| crystal | space group | functional | result |
|---|---|---|---|
| monoclinic Li₄AlSbO₆ | C2 | r²SCAN | elastic constant (C46) -27.4 GPa |
| monoclinic ZnFeSi₂O₆ | C2/c | r²SCAN+U shifted to the HSE06 gap | refractive index at 589 nm (at 8° from a) 1.72; refractive index at 589 nm (along b) 1.73; refractive index at 589 nm (nearly perpendicular to the ab plane) 1.77 |
| rhombohedral In₆MoO₁₂ | R-3 | r²SCAN | mean Bader basin volume (In) 11.8 Å³; mean Bader basin volume (Mo) 8.5 Å³; mean Bader basin volume (O) 12.8 Å³ |
| triclinic Tl₂SrPuCl₈ | P-1 | r²SCAN+U | volume 34.6 Å³ per atom |